Formula & System & Method & Remark & Arrhenius activation energy for molecular desorption (250 °C) [eV] & lg(k$_{des}$/s⁻¹), molecular desorption, T = 150 °C & lg(k$_{des}$/s⁻¹), molecular desorption, T = 250 °C & lg(k$_{des}$/s⁻¹), molecular desorption, T = 350 °C \\
\hline
OH-terminated amorphous SiO$_{2}$ (4.1 OH nm⁻²) & tetrakis(dimethylamido)hafnium adsorbed on a full inhibitor layer of butyl(dimethylamino)dimethylsilane (bound by SiMe2(nBu)(NMe2) + H* → SiC6H15* + C2H7N; 2.1 per nm²), 1.45 nm² supercell & transition-state theory on ωB97M-V//r2SCAN+rVV10 & not checked against measurements; one patch of a glass that a learned potential made; the slab has a lower form; with estimated vibrations & 0.81 & 9.5 & 11.3 & 12.6 \\
a-Si$_{3}$N$_{4}$ with an areal density of 4.3 per nm² for NH$_{2}$ and 4.3 per nm² for NH & bis(2,4-dimethylpentadienyl)ruthenium adsorbed on a full inhibitor layer of acetic acid (bound by AcOH + NH2* → C2H3O2* + NH3; 4.3 per nm²), 1.16 nm² supercell & transition-state theory on optB88-vdW//r2SCAN+rVV10 & not checked against measurements; one patch of a glass that a learned potential made; the slab has a lower form; with estimated vibrations & 0.92 & 8.0 & 10.1 & 11.5 \\
bare (0001) face of ruthenium & (1-ethyl-1,4-cyclohexadiene)(ethylbenzene)ruthenium adsorbed on a full inhibitor layer of butylphosphonic acid (bound by BuPO3H2 → PC4H10O3* + ½ H2; 5.7 per nm²), 1.57 nm² supercell & transition-state theory on optB88-vdW//r2SCAN+rVV10 & not checked against measurements; crowded by its periodic images; the reference layer relaxed to a lower form; with estimated vibrations & 0.92 & 8.1 & 10.2 & 11.6 \\